{"formula": "tetragonal K1 Mn1 Te2", "sg": "I-4m2, tetragonal", "xc": "r2SCAN+rVV10", "Im ε_inter at ħω = 0.5 eV": 21, "Im ε_inter at ħω = 0.75 eV": 8.8, "Im ε_inter at ħω = 1 eV": 4.2, "Im ε_inter at ħω = 1.25 eV": 3.3, "Im ε_inter at ħω = 1.5 eV": 1.8, "Im ε_inter at ħω = 2 eV": 0.12}
{"formula": "hexagonal Pt2 Sn1 Y1", "sg": "P63/mmc, hexagonal", "xc": "DFT-r2SCAN", "Im ε_inter at ħω = 3 eV": 10, "Im ε_inter at ħω = 5 eV": 9.2}
{"formula": "orthorhombic Al3 Hf2 Ni1 Pt2 Zr1", "sg": "Amm2, orthorhombic", "xc": "DFT-r2SCAN", "Im ε_inter at ħω = 3 eV": 14, "Im ε_inter at ħω = 5 eV": 10}
{"formula": "beta1-NdMg3", "xc": "DFT-r2SCAN", "Im ε_inter at ħω = 0.5 eV": 1.6, "Im ε_inter at ħω = 0.75 eV": 12, "Im ε_inter at ħω = 1 eV": 25, "Im ε_inter at ħω = 1.25 eV": 33, "Im ε_inter at ħω = 1.5 eV": 25, "Im ε_inter at ħω = 2 eV": 17}
{"formula": "HfNbSi2As2", "sg": "P4mm", "xc": "DFT-r2SCAN", "Im ε_inter at ħω = 3 eV": 25, "Im ε_inter at ħω = 5 eV": 14}
{"formula": "MgInSn2", "sg": "Cmcm", "xc": "DFT-r2SCAN", "Im ε_inter at ħω = 0.5 eV": 106, "Im ε_inter at ħω = 0.75 eV": 69, "Im ε_inter at ħω = 1 eV": 62, "Im ε_inter at ħω = 1.25 eV": 44, "Im ε_inter at ħω = 1.5 eV": 45, "Im ε_inter at ħω = 2 eV": 31}
{"formula": "SrMg2ZnSi", "sg": "I4mm", "xc": "DFT-r2SCAN", "Im ε_inter at ħω = 0.5 eV": 11, "Im ε_inter at ħω = 0.75 eV": 8.3, "Im ε_inter at ħω = 1 eV": 11, "Im ε_inter at ħω = 1.25 eV": 9.0, "Im ε_inter at ħω = 1.5 eV": 16, "Im ε_inter at ħω = 2 eV": 26}
{"formula": "LaCo2Sb2", "sg": "P4/nmm", "xc": "DFT-r2SCAN", "Im ε_inter at ħω = 3 eV": 12, "Im ε_inter at ħω = 5 eV": 9.0}
{"formula": "cubic Ni4 Pd1 W1", "sg": "F-43m, cubic", "xc": "DFT-r2SCAN", "Im ε_inter at ħω = 3 eV": 19, "Im ε_inter at ħω = 5 eV": 6.9}
{"formula": "orthorhombic Mo6 V5 W1", "sg": "Immm, orthorhombic", "xc": "DFT-r2SCAN", "Im ε_inter at ħω = 0.5 eV": 51, "Im ε_inter at ħω = 0.75 eV": 34, "Im ε_inter at ħω = 1 eV": 32, "Im ε_inter at ħω = 1.25 eV": 33, "Im ε_inter at ħω = 1.5 eV": 31, "Im ε_inter at ħω = 2 eV": 26}
{"formula": "hexagonal C3 In1 Ti4", "sg": "P63/mmc, hexagonal", "xc": "DFT-r2SCAN", "Im ε_inter at ħω = 0.5 eV": 40, "Im ε_inter at ħω = 0.75 eV": 28, "Im ε_inter at ħω = 1 eV": 21, "Im ε_inter at ħω = 1.25 eV": 21, "Im ε_inter at ħω = 1.5 eV": 25, "Im ε_inter at ħω = 2 eV": 22}
{"formula": "hexagonal As2 Zn1 Zr6", "sg": "P-62m, hexagonal", "xc": "DFT-r2SCAN", "Im ε_inter at ħω = 3 eV": 14, "Im ε_inter at ħω = 5 eV": 10}
{"formula": "Sr2Pt4AuAs3", "sg": "P-4m2", "xc": "DFT-r2SCAN", "Im ε_inter at ħω = 3 eV": 9.4, "Im ε_inter at ħω = 5 eV": 6.1}
{"formula": "trigonal Ag2 Ba3 Pt2 Zn4", "sg": "P-3m1, trigonal", "xc": "DFT-r2SCAN", "Im ε_inter at ħω = 0.5 eV": 54, "Im ε_inter at ħω = 0.75 eV": 33, "Im ε_inter at ħω = 1 eV": 20, "Im ε_inter at ħω = 1.25 eV": 18, "Im ε_inter at ħω = 1.5 eV": 19, "Im ε_inter at ħω = 2 eV": 16}
{"formula": "tetragonal Co2 Pd1", "sg": "I4/mmm, tetragonal", "xc": "DFT-r2SCAN", "Im ε_inter at ħω = 3 eV": 12, "Im ε_inter at ħω = 5 eV": 5.0}
{"formula": "monoclinic C1 N3 O2 Zr6", "sg": "C2/m, monoclinic", "xc": "DFT-r2SCAN", "Im ε_inter at ħω = 0.5 eV": 98, "Im ε_inter at ħω = 0.75 eV": 65, "Im ε_inter at ħω = 1 eV": 50, "Im ε_inter at ħω = 1.25 eV": 37, "Im ε_inter at ħω = 1.5 eV": 22, "Im ε_inter at ħω = 2 eV": 8.8}
{"formula": "tetragonal Al4 Ge1 Pd1", "sg": "I41/amd, tetragonal", "xc": "DFT-r2SCAN", "Im ε_inter at ħω = 3 eV": 23, "Im ε_inter at ħω = 5 eV": 6.5}
{"formula": "hexagonal Nb1 Zn15", "sg": "P-6m2, hexagonal", "xc": "DFT-r2SCAN", "Im ε_inter at ħω = 0.5 eV": 125, "Im ε_inter at ħω = 0.75 eV": 77, "Im ε_inter at ħω = 1 eV": 49, "Im ε_inter at ħω = 1.25 eV": 47, "Im ε_inter at ħω = 1.5 eV": 39, "Im ε_inter at ħω = 2 eV": 33}
{"formula": "tetragonal Ge1 La1 Pd1 Si2", "sg": "I4mm, tetragonal", "xc": "DFT-r2SCAN", "Im ε_inter at ħω = 0.5 eV": 45, "Im ε_inter at ħω = 0.75 eV": 38, "Im ε_inter at ħω = 1 eV": 28, "Im ε_inter at ħω = 1.25 eV": 27, "Im ε_inter at ħω = 1.5 eV": 26, "Im ε_inter at ħω = 2 eV": 26}
{"formula": "YSn", "sg": "Cmcm", "xc": "DFT-r2SCAN", "Im ε_inter at ħω = 0.5 eV": 13, "Im ε_inter at ħω = 0.75 eV": 23, "Im ε_inter at ħω = 1 eV": 20, "Im ε_inter at ħω = 1.25 eV": 18, "Im ε_inter at ħω = 1.5 eV": 13, "Im ε_inter at ħω = 2 eV": 15}
{"formula": "orthorhombic B6 Sc1 Ta4", "sg": "Cmmm, orthorhombic", "xc": "DFT-r2SCAN", "Im ε_inter at ħω = 0.5 eV": 45, "Im ε_inter at ħω = 0.75 eV": 35, "Im ε_inter at ħω = 1 eV": 32, "Im ε_inter at ħω = 1.25 eV": 30, "Im ε_inter at ħω = 1.5 eV": 25, "Im ε_inter at ħω = 2 eV": 18}
{"formula": "orthorhombic Al1 C2 Nb4", "sg": "Cmcm, orthorhombic", "xc": "DFT-r2SCAN", "Im ε_inter at ħω = 3 eV": 17, "Im ε_inter at ħω = 5 eV": 11}
{"formula": "monoclinic Ga1 In3 Sn1", "sg": "P21/m, monoclinic", "xc": "DFT-r2SCAN", "Im ε_inter at ħω = 0.5 eV": 164, "Im ε_inter at ħω = 0.75 eV": 142, "Im ε_inter at ħω = 1 eV": 97, "Im ε_inter at ħω = 1.25 eV": 65, "Im ε_inter at ħω = 1.5 eV": 49, "Im ε_inter at ħω = 2 eV": 23}
{"formula": "orthorhombic In1 Mg8 Zn2", "sg": "Immm, orthorhombic", "xc": "DFT-r2SCAN", "Im ε_inter at ħω = 0.5 eV": 99, "Im ε_inter at ħω = 0.75 eV": 57, "Im ε_inter at ħω = 1 eV": 41, "Im ε_inter at ħω = 1.25 eV": 56, "Im ε_inter at ħω = 1.5 eV": 54, "Im ε_inter at ħω = 2 eV": 25}